Calculated properties

## Y5Ni2As (space group I4/mcm, tetragonal)
PBEsol+DMFT at 600 K with a fixed double counting, paramagnetic results
paramagnet's gap by DMFT: 0.0 eV
mass enhancement by DMFT: 1.05
electronic heat capacity coefficient γ by DMFT, per formula unit: 18.7 mJ/(mol K²)
largest instantaneous local moment along one axis by DMFT: 1.03 μB
paramagnet's largest lasting local moment along one axis by DMFT: 0.04 μB

## ScFe6Ga6 (space group Immm, orthorhombic)
PBEsol+DMFT at 600 K with a fixed double counting, paramagnetic results
paramagnet's gap by DMFT: 0.0 eV
largest instantaneous local moment along one axis by DMFT: 2.19 μB
paramagnet's largest lasting local moment along one axis by DMFT: 1.51 μB